Simulation summary

formula & space group & theory & result \\
\hline
K$_{2}$Na$_{2}$Sm$_{4}$Ta$_{2}$O$_{13}$ & C2/c, no. 15 & r2SCAN & splitting of the top two valence bands 0.00 eV \\
Y$_{2}$PdZn & Fm-3m, no. 225 & r2SCAN & volume 22 Å^3/atom \\
ScCoSn$_{2}$ & Cmcm, no. 63 & r2SCAN & per-atom electron population of the occupied Sn(5p) states 2.9; centroid of the occupied Sn 5p PDOS (E$_{F}$ = 0) -3.79 eV \\
Mg$_{6}$Ga$_{5}$N & R-3c, no. 167 & r2SCAN & average Bader charge of Mg 1.58 e; average Bader charge of Ga -1.39 e; average Bader charge of N -2.56 e \\
Sc$_{5}$Cu$_{2}$ & C2/c, no. 15 & r2SCAN & ε$_{2}$ at 0.5 eV excluding the intraband (Drude) term 40; ε$_{2}$ at 0.75 eV excluding the intraband (Drude) term 36; ε$_{2}$ at 1 eV excluding the intraband (Drude) term 35; ε$_{2}$ at 1.25 eV excluding the intraband (Drude) term 31; ε$_{2}$ at 1.5 eV excluding the intraband (Drude) term 25; ε$_{2}$ at 2 eV excluding the intraband (Drude) term 18 \\
RaPuBr$_{6}$ & R-3, no. 148 & r2SCAN+rVV10 & J$_{s}$ 0.15 T \\
Ba$_{3}$MnUS$_{6}$ & R-3c, no. 167 & r2SCAN+rVV10 & occupied U 5f band center relative to the valence band maximum -1.07 eV; per-atom electron population of the occupied S(3p) states 5.0; occupied S 3p band center relative to the valence band maximum -2.87 eV \\
AgAuCl$_{6}$ & C2/m, no. 12 & HSE06 & calculated electronic band gap 1.8 eV \\
Pb$_{8}$Y$_{6}$OF$_{32}$ & R-3, no. 148 & r2SCAN & heat of formation -3.5 eV/atom \\
Tl$_{2}$ZrSeS$_{2}$ & P2$_{1}$/m, no. 11 & r2SCAN+rVV10 & splitting of the top two valence bands 0.42 eV \\
CaTiO(PO$_{4}$) & C2/c, no. 15 & r2SCAN+U & E$_{hull}$ 2 meV atom⁻¹; crystallographic density D$_{x}$ 3.51 g cm⁻³ \\
K$_{2}$Pb$_{2}$Ge$_{2}$O$_{7}$ & P-3, no. 147 & r2SCAN & shear elastic modulus 24.0 GPa; Young's modulus E 60.9 GPa; Poisson coefficient 0.27; crystallographic density D$_{x}$ 5.43 g cm⁻³; hydrostatic bulk modulus 41.5 GPa; universal elastic anisotropy index 0.67 \\
Sr$_{5}$Ga$_{6}$ & Cmmm, no. 65 & r2SCAN & reflectance at a wavelength of 450 nm 44 %; reflectance at a wavelength of 550 nm 43 %; reflectance at a wavelength of 633 nm 46 %; reflectance at a wavelength of 650 nm 47 % \\
VNi$_{6}$Rh & Amm2, no. 38 & r2SCAN & ρ × λ (worst axis) 10.9 ×10⁻¹⁶ Ω m²; current spin polarisation P -3 % \\
Zr$_{2}$RhAs & P2$_{1}$/m, no. 11 & r2SCAN & bare intraband plasma frequency ħω_p 3.38 eV; lowest bare plasma energy over all polarisations 3.01 eV; ħω of the lowest plasmon 16.85 eV; solar energy absorption of an opaque layer 48 %; visible light transmittance of a 10 nm film 27 %; width of the energy range where the principal components of Re ε differ in sign 0.00 eV \\
La$_{4}$Mn$_{5}$Si$_{4}$O$_{22}$ & C2/m, no. 12 & r2SCAN+U shifted to the HSE06 gap & refractive index approximately perpendicular to (001) at a wavelength of 589 nm 2.04; 589 nm refractive index along an indicatrix axis inclined at 7° to a 2.10; refractive index n$_{b}$ at 589 nm 2.15 \\
La$_{8}$AgIn$_{2}$ & Immm, no. 71 & r2SCAN & average Bader charge of La 0.65 e; average Bader charge of Ag -1.74 e; average Bader charge of In -1.73 e \\
La$_{2}$RhGa & P2$_{1}$/m, no. 11 & r2SCAN & plasma frequency ω$_{p}$ 2.93 eV; √⟨v_F²⟩ 3.37 ×10⁵ m/s; ρλ 21.0 ×10⁻¹⁶ Ω m²; lowest plasma frequency ω$_{p}$ 2.62 eV; max. plasma freq. 3.31 eV; ρ × λ (best axis) 17.0 ×10⁻¹⁶ Ω m² \\
WAl14 & P42/mnm & r2SCAN & wavelength at the reflectance minimum 620 nm; reflectivity at the dip 75 % \\
Rb$_{2}$ZrTe$_{3}$O$_{12}$ & R-3m, no. 166 & r2SCAN & E$_{hull}$ 0.0 meV atom⁻¹; cohesive energy per atom 4.44 eV/atom; crystallographic density D$_{x}$ 5.07 g cm⁻³; ΔE$_{f}$ with SOC -1.752 eV/atom \\
Cr2PdAu6 & C2/m & r2SCAN & d ln M/d ln V 0.35; hydrostatic bulk modulus 144 GPa \\
Zr$_{2}$IrZn$_{6}$ & P-3m1, no. 164 & r2SCAN & per-atom electron population of the occupied Zr(4d) states 3.5; centroid of the occupied Zr 4d PDOS (E$_{F}$ = 0) -1.93 eV; per-atom electron population of the occupied Ir(5d) states 8.3; centroid of the occupied Ir 5d PDOS (E$_{F}$ = 0) -2.87 eV; per-atom electron population of the occupied Zn(3d) states 9.9; centroid of the occupied Zn 3d PDOS (E$_{F}$ = 0) -7.56 eV \\
Ag$_{3}$TeS & P-1, no. 2 & r2SCAN & average Bader charge of Ag 0.29 e; average Bader charge of Te -0.13 e; average Bader charge of S -0.72 e \\
RbLaTa2O7 & P4/mmm & r2SCAN & elastic modulus c$_{11}$ 259 GPa; elastic modulus c$_{12}$ 9.3 GPa; elastic modulus c$_{13}$ 47.5 GPa; elastic modulus c$_{33}$ 104 GPa; elastic modulus c$_{44}$ 6.3 GPa; elastic modulus c$_{66}$ 64.4 GPa \\